Simulation summary

When CeO2 (Fm-3m) is measured, the density is 7.13 g/cm³ (fluorite). r2SCAN+U gives ceria (CeO2) (Fm-3m) a ρ of 7.11 g/cc and a decomposition energy ΔEd (compound minus competing phases) of -136 meV/atom.
PBEsol predicts that CNTi2 (Imma) has an average volume per atom of 10 Å³/atom.